{"compound": "bare (0001)-oriented ruthenium surface", "system": "ordered monolayer of the thiol C12H23F3S (R-SH → RS* + ½ H2, R = 12,12,12-trifluorododecyl), molecules packed at 3.17 per nm², 1 to a cell", "method": "r²SCAN+rVV10 on rev-vdW-DF2 geometries", "remark": "this kind of calculation missed its lab check; such changes were mostly too negative", "change in work function after coating (Δφ) [eV]": -0.27}
{"compound": "SiHCl2_ad → SiCl2_ad + H_ad on IrSi (011) (Si-terminated, axes b < a < c)", "method": "r²SCAN+rVV10//rev-vdW-DF2", "remark": "the same calculation in rev-vdW-DF2 missed its lab check; a lower path, on which other bonds change too, may exist", "forward activation barrier from the adsorbed reactant [eV]": 0.48}
{"compound": "gas-phase dissociative ionization e⁻ + HfF3(NMe2) → HfF3 + NMe2⁺ + 2 e⁻", "method": "B2GP-PLYP-D3(BJ)//ωB97X-D3(BJ)", "remark": "not checked against measurements; a ground state's spin is unsure; the ion is taken intact, though it has a lower isomer", "thermochemical threshold at 0 K [eV]": 13.00}
{"compound": "aqueous-phase scission of the germanium–oxygen bond in Ge(OH)F2-OGe(OH)3 (a molecular model for GeO2) by HCl", "system": "with 3 extra waters treated explicitly, 1 mol L⁻¹ preassembled etchant, via an associative path other than the lowest path identified", "method": "r²SCAN-D4/SMD//B3LYP-D4", "remark": "this method missed its lab check", "effective activation Gibbs energy at 25 °C (maximum rise above the lowest preceding minimum, reactants included) [kJ mol⁻¹]": 29.8}
{"compound": "H-covered Si(110) surface", "system": "band of the bend of GeH bonded to three Si (2 modes per cell) at the reacting site before the step H* + H* → H2(g) (at two bonded surface atoms (Si-H and Ge-H)), in-plane cell area of 1.3 nm²", "method": "r²SCAN+rVV10", "remark": "not checked against measurements; this method's intensities are noisy on Si and Ge, and weak ones by twofold or more", "IR intensity per cell with the field normal to the surface [km/mol]": 1.6}
{"compound": "TaN", "space_group": "P-6m2", "system": "dissolved Ni, rich limits set by the pure elements or spontaneous vacancies, ignoring other compounds", "method": "RPBE on r²SCAN geometries", "remark": "the same calculation in r2SCAN missed its lab check; this route is in doubt", "equilibrium Ea for Ta-vacancy-assisted diffusion from the ground-state site, Ta-rich [eV]": 5.33, "equilibrium activation energy for diffusion by the Ta vacancy mechanism, relative to its most stable site (N-rich limit) [eV]": 3.44}
{"compound": "gas-phase reaction La(iPr-amd)3 → La(iPr-amd)2 + iPr-amd", "system": "iPr-amd: N,N'-diisopropylacetamidinato", "method": "a collision-limit estimate on ωB97M(2)//PBE0-D3(BJ)", "remark": "not checked against measurements; the functionals disagree widely", "log10 k∞ (s⁻¹), upper bound, 200 °C": -30.7, "log10 k∞ (s⁻¹), upper bound, 300 °C": -21.5, "log10 k∞ (s⁻¹), upper bound, 400 °C": -15.0}
{"compound": "low-density amorphous InGaZnO4 (4.75 g/cm³)", "system": "Ga atom (bonded to 4 O; 3.96 Å from the defect) at an O vacancy holding one H (charge -1; as H on metal; the missing O was bonded to 2 In and 1 Ga; nearest metals Ga at 1.7 Å, In at 2.6 Å, Ga at 3.2 Å, Zn at 3.3 Å and In at 3.5 Å)", "method": "HSE06 on r²SCAN geometries", "remark": "such values missed their lab check; a learned potential made the glass; it may ionize in a larger cell; metals trap two of the electrons, and in HSE06 such forms are almost never as stable as charge +1", "nuclear quadrupole coupling constant C_Q of ⁷¹Ga [MHz]": 21.2}
{"compound": "amorphous Al2O3 with 7.2×10¹⁴ OH/cm²", "system": "reaction Mo(CO)6 → Mo(CO)5* + CO at a full inhibitor layer of benzotriazole (bound by benzotriazole + OH* → C6H4N3* + H2O; 3.6 per nm²), less one molecule per cell,, A = 1.11 nm² per cell", "method": "HSE06-D3(BJ)//r²SCAN+rVV10", "remark": "not checked against measurements; one patch of a glass that a learned potential made; the slab has a lower form", "ΔE‡ relative to the separated reactants [eV]": 0.68, "activation barrier from the adsorbed state [eV]": 1.52, "adsorbed-product state energy with respect to the isolated reactants [eV]": 0.70, "E(separated products) − E(separated reactants) [eV]": 0.67}
{"compound": "(001)-stacked superlattice of perovskite-structured SrTiO3 and BaZrO3", "system": "layers alternately 1 and 1 cation planes thick, stress-free, Pc space group", "method": "r²SCAN+rVV10", "remark": "not checked against measurements", "average length of the bonds to strontium [Å]": 2.765, "length of the shortest bond to any strontium atom [Å]": 2.603, "effective coordination number (ECoN) of Sr": 10.3, "largest Sr displacement magnitude u_max from ideal positions [Å]": 0.16, "average length of the bonds to barium [Å]": 2.850, "length of the shortest bond to any barium atom [Å]": 2.709}
{"compound": "aqueous cleavage of the Zn-O bond of Zn(OH)(H2O)2-OZn(OH)(H2O)2 (a cluster model of an oxide of In, Ga, Zn or Sn, such as IGZO or ITO) by two HF", "system": "extra explicit H2O: 3, etchant: 1 mol/L, preassociated, pathway: metal binds incoming ligand first", "method": "ωB97M-V/C-PCM//B3LYP-D4", "remark": "this method missed its lab check; includes the metal's uptake of water; the metal may hold too few waters; forms with a further bridge, which can be much lower, were left out", "free energy of the pre-reaction complex with respect to the isolated reactants at 25 °C [kJ mol⁻¹]": -64.1, "relative Gibbs energy of TS1 (Zn-F formation, 25 °C, separated reactants taken as zero) [kJ mol⁻¹]": -53.2, "Gibbs free energy at 25 °C of intermediate Int1 (after the metal binds a new ligand other than water, before bond cleavage) referenced to the infinitely separated reactants [kJ mol⁻¹]": -67.9, "G(TS2) − G(separated reactants) for H transfer at 25 °C [kJ mol⁻¹]": -36.6, "ΔG(separated reactants → Int2) at 25 °C, with the bond still intact and a new ligand other than water on the metal [kJ mol⁻¹]": -36.5, "TS3 free energy vs. free reactants (Zn-O bond rupture, 25 °C) [kJ mol⁻¹]": -38.4}
{"compound": "an antiparallel bilayer of MoSe2 on WSe2 in AbA BaB stacking", "system": "sites lettered from the bottom, anions in capitals, strained to a common lattice, doped by two symmetric gates, carriers at 300 K, atoms held fixed, steps are vacuum above minus below, each extrapolated to the plane midway between the outermost atoms", "method": "DFT (LDA)", "remark": "the same calculation in r2SCAN+rVV10 missed its lab check", "potential step ΔV at 3×10¹³ cm⁻² electron doping [mV]": -105.2}